Calculated properties

With HSE06, we obtain for Mg on In's site near the interface of amorphous HfO2 on amorphous In3GaZn2O8 (1.1 Å into the amorphous In3GaZn2O8 from interface 2, at a site bonded to 6 O) (remark: one site in one model) a net spin moment (charge state -1) of 0.00 μB, a length of the Mg atom's shortest bond, to O (charge state -1) of 2.050 Å and an intrinsic atomic orbital (IAO) charge of the Mg atom (charge state -1) of 1.64 e.
Calculations on a Si vacancy with added 4 H near the interface of pseudomorphic Si0.5Ge0.5 on Si(001) (3.4 Å into the Si from interface 1) with HSE06 (remark: one site in one model) yield a net spin moment (charge state 0) of 0.00 μB.
With HSE06, we obtain for a P vacancy near the interface of Al2O3 on In-terminated InP(001) (2.0 Å into the InP from interface 1, the upper cation-terminated (001) face of InP against Al2O3, at a site bonded to 4 In) (remark: one site in one model) a net spin moment (charge state -1) of 0.00 μB and a shortest distance across the vacancy, In-In (charge state -1) of 2.81 Å.
Calculations on one Si atom on free-standing graphene with a divacancy rebuilt as three pentagons and three heptagons (at the transition state for passing through) with r²SCAN+rVV10 (remark: bonds of the sheet break open) yield a net spin moment of 0.00 μB.
With r²SCAN, we obtain for a single Ga interstitial in amorphous SiOₓ, x = 1.75 (charge +1, mean over cells' lowest sites) (remark: the glass is a bond-switching model) a net spin moment of 0.0 μB.
Calculations on substitutional W on the Ga site plus added H near the a-SiO2/a-InGaZnO4 heterointerface (interface model 2) (1.8 Å into the amorphous InGaZnO4 from interface 1) with HSE06 (remark: one site in one model; the passivant doesn't stay bonded at the defect) yield a net spin moment (charge state +1) of 1 μB and a largest Hirshfeld spin of one atom, on W (charge state +1) of 0.75 μB.
With HSE06, we obtain for a V_In defect in the vicinity of the interface between Al2O3 and the As-terminated (001) surface of In0.5Ga0.5As (8.4 Å into the In0.5Ga0.5As from interface 2, the lower As-terminated (001) face of In0.5Ga0.5As against Al2O3, at a site bonded to 4 As) (remark: one site in one model; the defect moves or rebonds away from this site) a net spin moment (charge state 0) of 1 μB, a shortest distance across the vacancy, As-As (charge state 0) of 2.47 Å and a largest Hirshfeld spin of one atom, on Ga (charge state 0) of 0.18 μB.
Calculations on substrate-free 1L 2H-WTe2 with one Cl adatom with HSE06 (remark: such sites, shapes and spins missed their lab check) yield a net spin moment (charge +1) of 0.0 μB, a distance from the Cl atom to its nearest neighbour, Te (charge +1) of 2.38 Å, a height of the Cl atom above the sheet's outer atomic plane (charge +1) of 1.95 Å, a Bader charge of the Cl atom (charge +1) of -0.49 e, a net spin moment (charge 0) of 1 μB and a distance from the Cl atom to its nearest neighbour, Te (charge 0) of 2.67 Å.
Calculations on O vacancy with added N near the amorphous Al2O3/amorphous InGa3Zn2O8 interface (5.2 Å into the amorphous Al2O3 from interface 1) with HSE06 (remark: one site in one model) yield a net spin moment (charge state +4) of 1 μB, a length of the N atom's shortest bond, to O (charge state +4) of 1.133 Å, an intrinsic atomic orbital (IAO) charge of the N atom (charge state +4) of 0.18 e and a largest Hirshfeld spin of one atom, on N (charge state +4) of 0.49 μB.
With HSE06, we obtain for a Si dangling bond (backed by two O and one Si) with added O near the interface of SiO2 on Si0.75Ge0.25(110) strained to Si (1.4 Å into the amorphous SiO2 from interface 1) (remark: one site in one model; the passivant also bonds to other atoms) a net spin moment (charge state -1) of 0.00 μB, a length of the O atom's shortest bond, to Si (charge state -1) of 1.596 Å and an intrinsic atomic orbital (IAO) charge of the O atom (charge state -1) of -0.92 e.
With HSE06, we obtain for Sb-for-Si substitution near the SiO2/Si3N4 interface (1.3 Å into the amorphous SiO2 from interface 2, at a site bonded to 1 N + 3 O) (remark: one site in one model) a net spin moment (charge state 0) of 1 μB, a length of the Sb atom's shortest bond, to O (charge state 0) of 1.918 Å, an intrinsic atomic orbital (IAO) charge of the Sb atom (charge state 0) of 1.83 e and a largest Hirshfeld spin of one atom, on Sb (charge state 0) of 0.45 μB.
With HSE06, we obtain for interstitial H near the interface of Al2SiO5 on GaN(0001) (3.9 Å into the GaN from interface 1, the Ga face, (0001), of GaN against Al2SiO5, bonded to 1 N at charge +1, bonded to 3 Ga at charge -1) (remark: one site in one model) a net spin moment (charge state +1) of 0.00 μB, a length of the H atom's shortest bond, to N (charge state +1) of 1.008 Å and an intrinsic atomic orbital (IAO) charge of the H atom (charge state +1) of 0.24 e.
With HSE06+D3(BJ), we obtain for the S_O substitutional defect near the interface of amorphous HfO2 on 1L MoS2 (5.5 Å into the amorphous HfO2 from interface 2, at a site bonded to 3 Hf) (remark: one site in one model; its depth differs with its charge) a net spin moment (charge state +2) of 0.00 μB, a length of the S atom's shortest bond, to O (charge state +2) of 1.668 Å and an intrinsic atomic orbital (IAO) charge of the S atom (charge state +2) of 0.18 e.
Calculations on nitrogen on the oxygen site with added hydrogen near the interface of a-Al2O3 on a-InGaZnO4 (0.2 Å into the amorphous InGaZnO4 from interface 1) with HSE06 (remark: one site in one model; the passivant doesn't stay bonded at the defect) yield a net spin moment (charge state +1) of 1 μB and a largest Hirshfeld spin of one atom, on N (charge state +1) of 0.77 μB.
With HSE06, we obtain for an O vacancy with added 2 H near the interface of SiO2 on the polar faces of 4H-SiC (2.6 Å into the amorphous SiO2 from interface 1, the Si face, (0001), of 4H-SiC against SiO2) (remark: one site in one model; its rebonding leaves an atom further out short of a bond) a net spin moment (charge state +1) of 1 μB and a largest Hirshfeld spin of one atom, on Si (charge state +1) of 0.58 μB.
Calculations on Si on Al's site near the interface of Al2O3 on Si(001) (1.6 Å into the amorphous Al2O3 from interface 2, the lower (001) face of Si against Al2O3, at a site bonded to 4 O) with HSE06 (remark: one site in one model) yield a net spin moment (charge state -1) of 0.00 μB, a length of the Si atom's shortest bond, to O (charge state -1) of 1.590 Å and an intrinsic atomic orbital (IAO) charge of the Si atom (charge state -1) of 1.42 e.
With HSE06, we obtain for N interstitial near the amorphous Al2O3/amorphous InGaZn4O7 interface (1.7 Å into the amorphous InGaZn4O7 from interface 1, bonded to 1 Al + 2 O at charge +3, bonded to 1 O + 3 Zn at charge -1) (remark: one site in one model; its depth differs with its charge) a net spin moment (charge state +2) of 1 μB, a length of the N atom's shortest bond, to O (charge state +2) of 1.301 Å, an intrinsic atomic orbital (IAO) charge of the N atom (charge state +2) of 0.13 e and a largest Hirshfeld spin of one atom, on N (charge state +2) of 0.52 μB.
Calculations on an As vacancy with added H near the interface of Al2O3 on As-terminated GaAs(001) (0.7 Å into the GaAs from interface 1, the upper As-terminated (001) face of GaAs against Al2O3) with HSE06 (remark: one site in one model; its depth differs with its charge) yield a net spin moment (charge state 0) of 0.00 μB, a length of the H atom's shortest bond, to Al (charge state 0) of 1.654 Å and an intrinsic atomic orbital (IAO) charge of the H atom (charge state 0) of -0.24 e.
Calculations on Cu on Si's site near the interface of pseudomorphic Si0.75Ge0.25 on Si(001) (2.0 Å into the Si0.75Ge0.25 from interface 1, at a site bonded to 4 Si) with HSE06 (remark: one site in one model) yield a net spin moment (charge state -3) of 0.00 μB, a length of the Cu atom's shortest bond, to Si (charge state -3) of 2.245 Å and an intrinsic atomic orbital (IAO) charge of the Cu atom (charge state -3) of 0.65 e.
With HSE06, we obtain for free-standing 1T-SnS2 monolayer with Zn replacing Sn beside a V_S (remark: such sites, shapes and spins missed their lab check) a net spin moment (charge -2) of 0.0 μB, a distance from the Zn atom to its nearest neighbour, S (charge -2) of 2.35 Å and a Bader charge of the Zn atom (charge -2) of 1.00 e.
With HSE06, we obtain for an O vacancy with added 2 F near the interface of amorphous La2O3 on amorphous SiO2 (1.8 Å into the amorphous La2O3 from interface 1) (remark: one site in one model) a net spin moment (charge state +1) of 1 μB and a largest Hirshfeld spin of one atom, on O (charge state +1) of 0.83 μB.
Calculations on an O vacancy plus H close to the interface between Al2O3 and the (0001) face of Al0.25Ga0.75N (0.8 Å into the amorphous Al2O3 from interface 1, the Ga face, (0001), of Al0.25Ga0.75N against Al2O3) with HSE06 (remark: one site in one model) yield a net spin moment (charge state +1) of 0.00 μB, a length of the H atom's shortest bond, to Ga (charge state +1) of 1.667 Å and an intrinsic atomic orbital (IAO) charge of the H atom (charge state +1) of -0.19 e.
Calculations on an Al dangling bond (backed by three N) with Ge in place of the Al near the interface of Si3N4 on the polar faces of Al0.25Ga0.75N (0.7 Å into the Al0.25Ga0.75N from interface 1, the metal face, (0001), of Al0.25Ga0.75N against Si3N4) with HSE06 (remark: one site in one model) yield a net spin moment (charge state -2) of 0.00 μB, a length of the Ge atom's shortest bond, to N (charge state -2) of 2.003 Å and an intrinsic atomic orbital (IAO) charge of the Ge atom (charge state -2) of 0.51 e.
With HSE06, we obtain for near-interface V_O, a-Al2O3 on bixbyite In2O3(001) (0.1 Å into the bixbyite In2O3 from interface 2, at a site bonded to 1 Al + 2 In) (remark: one site in one model) a net spin moment (charge state 0) of 0.00 μB and a shortest distance across the vacancy, In-In (charge state 0) of 2.77 Å.